Simulation summary

We ran DFT-HSE06 on a Se antisite on the N site in La4N2Se3 (No. 15) and found that its (0/+) thermodynamic transition level above the valence band edge is 2.35 eV and its (0/+) thermodynamic transition level below the conduction band edge is 0.04 eV.
When the (0 0 1) surface plane of PbGaO(BO3) (No. 62) (top layer O, then Pb, B, 2 O, O and 2 Ga, from the bulk band edges) is calculated with DFT-HSE06, the ionization potential (IP) is 8.1 eV.
When Ca4Fe9O17 (No. 5) is calculated with DFT-r2SCAN, the formation energy per atom is -2.1 eV/atom.
We ran r2SCAN+U on the (100) surface of MgCoP4O12 (C2/c) (ending in O (out of PO) over half a plane of Co, O, P (out of PO) and O) and found that its E_surf is 0.8 J/m².
We ran r2SCAN with HSE06 band edges on a Li dopant on a Sr site in SrCu2O4 (No. 88) and found that its (-/+) thermodynamic transition level above the valence band edge is 0.89 eV and its (-/+) thermodynamic transition level below the conduction band edge is 1.42 eV.
We ran r2SCAN with HSE06 band edges on SrV2O6 (C2/m) (remark: The perfect crystal gains by a distortion that a defect or a carrier set off in another calculation, so it is probably unstable at 0 K, and these numbers are for the undistorted form) and found that its n-type Fermi-level limit below the conduction band edge is 1.20 eV.
When interstitial Nb in LuNbO4 (No. 13) is calculated with r2SCAN with HSE06 band edges, the N_unpaired (q = +5) is 0.00, the N_unpaired (q = +4) is 1, the N_unpaired (q = +3) is 0.00, the N_unpaired (q = +2) is 1, the N_unpaired (q = +1) is 0.00 and the N_unpaired (q = 0) is 1.
When the (10-12) surface plane of LiTaO2 (No. 194) (top layer O, then Ta, from the bulk band edges) is calculated with DFT-r2SCAN, the electron affinity (EA) is 2.4 eV.
When an Ag antisite on the Cu site in AgCuIn2S4 (No. 121) (Δμ at the growth limit of lowest defect ΔHf) is calculated with r2SCAN with HSE06 band edges, the formation energy in the 0 charge state with the Fermi level at the valence band maximum is 0.18 eV.
When a random alloy of CdSe0.5Te0.5 (P63mc) is calculated with r2SCAN+rVV10, the V/N is 31 Å³ per atom.
We ran DFT-HSE06 on a chemically disordered alloy of Cu3VAsO8 (No. 2) and found that its theoretical E_gap is 3.4 eV.
When the (1 1 0) surface plane of CuGaSiSe4 (No. 82) (top layer a half layer of SiSe2, then CuGaSe2, from the bulk band edges) is calculated with DFT-r2SCAN, the electron affinity (EA) is 4.1 eV.
When an Er dopant on a Ca site in SrCaMgSbAs (No. 36) (Δμ at the growth limit of lowest defect ΔHf) is calculated with r2SCAN+rVV10 with HSE06 band edges, the formation energy in the +1 charge state with the Fermi level at the valence band maximum is -0.28 eV and the formation energy in the 0 charge state with the Fermi level at the valence band maximum is 1.26 eV.
We ran DFT-r2SCAN on the (0 1 0) surface plane of SiO2 (No. 2) (top layer O, then Si) and found that its E_surf is 1.2 J/m². As measured, SiO2 (amorphous) has a mean surface energy of 0.26 J/m² (296 K, total surface energy (enthalpy), heat of solution).
When the (1 1 -1) surface plane of AgCuIn2Te2Se2 (No. 5) (top layer Se, then In, from the bulk band edges) is calculated with r2SCAN+rVV10, the electron affinity (EA) is 5.0 eV.
When La5Ir2O12 (C2/m) is calculated with DFT-r2SCAN, the net magnetic moment μ is 0.0 Bohr magnetons per atom.
We ran r2SCAN+rVV10 on the (100) surface of Ba2OTe (P4/nmm) (ending in Ba2OTe over Ba2OTe, from the bulk band edges) and found that its ionization potential (IP) is 3.9 eV.
When Ag vacancy in AgBiS2 (R-3m) is calculated with DFT-HSE06, the (-/0) thermodynamic transition level above the valence band edge is 0.00 eV and the (-/0) thermodynamic transition level below the conduction band edge is 1.11 eV.
When the (10-14) surface plane of GaRhF6 (No. 148) (top layer 2 F, then GaRhF2, from the bulk band edges) is calculated with DFT-HSE06, the electron affinity (EA) is 5.9 eV.
We ran DFT-HSE06 on a Sc dopant on a Hf site next to a Mg dopant on a Hf site in monoclinic HfO2 (No. 14) and found that its E_bind for Mg_Hf[0] + Sc_Hf[-] -> (Mg_Hf-Sc_Hf)[-] (energy released on pairing) is 0.30 eV and its E_bind for Mg_Hf[2-] + Sc_Hf[-] -> (Mg_Hf-Sc_Hf)[3-] (energy released on pairing) is -0.35 eV.
When an isolated Cu impurity in Nb2AlC MAX phase (No. 194) is calculated with DFT-r2SCAN (remark: it replaces Al; with a chemical potential of -0.49 eV for the replaced atom), the solution energy referenced to the solute's elemental chemical potential is 0.92 eV.
We ran r2SCAN+rVV10 on the (010) surface of Sc6Bi5Te (C2/m) (ending in Sc2BiTe over Sc2Bi2) and found that its work function is 3.6 eV.
We ran DFT-HSE06 on the (0 1 0) surface plane of Cu2Nb8O21 (No. 12) (top layer a half layer of Cu, then 6 O, from the bulk band edges) and found that its electron affinity (EA) is 4.7 eV.
We ran DFT-r2SCAN on the (1 1 0) surface plane of Pt2Mo-type MoNi2 (top layer MoNi2, then MoNi2) and found that its change in distance of the outermost Ni atoms from the slab midplane on relaxation is -0.06 Å and its change in distance of the outermost Mo atoms from the slab midplane on relaxation is -0.06 Å.
When a Cu vacancy in Cu2HgSiTeS3 (No. 8) (Δμ at the growth limit of lowest defect ΔHf) is calculated with r2SCAN with HSE06 band edges (remark: further charges may be stable), the defect formation energy at mid-gap is 0.29 eV.
We ran r2SCAN with HSE06 band edges on a Cu antisite on the Y site in YCuS2 (No. 62) (Δμ at the growth limit of lowest defect ΔHf) (remark: further charges may be stable) and found that its defect formation energy at mid-gap is 0.29 eV.
When the (1 0 -1) surface plane of Al2Te5 (No. 12) (top layer a half layer of Te, then Te and Te, from the bulk band edges) is calculated with r2SCAN+rVV10, the electron affinity (EA) is 3.7 eV.
We ran r2SCAN with HSE06 band edges on a Sn dopant on a Sb site in orthorhombic Sb2O3 (No. 56) and found that its N_unpaired (q = +1) is 0.00, its N_unpaired (q = 0) is 1 and its N_unpaired (q = -1) is 0.00.
When migration of the Mn interstitial in rock-salt MgO (q = +2, unpaired electrons: 5) is calculated with DFT-r2SCAN, the barrier to long-range migration in three dimensions is 0.67 eV.
We ran DFT-r2SCAN on the (1 0 1) surface plane of Ti2Pt2GaSb (No. 122) (top layer a half layer of Pt, then TiSb, Pt and TiGa) and found that its change in distance of the outermost Pt atoms from the slab midplane on relaxation is -0.29 Å.
When the (1 0 0) surface plane of BaFe2(P2O7)2 (No. 2) (top layer O, then a half layer of Ba and P, from the bulk band edges) is calculated with DFT-HSE06, the electron affinity (EA) is 4.7 eV.
When the (2 1 0) surface plane of ordered Mg0.75Cd0.25Te (No. 215) (top layer a half layer of Mg, then a half layer of Te, Mg (out of MgCd) and 2 Te, from the bulk band edges) is calculated with DFT-HSE06, the ionization potential (IP) is 6.5 eV.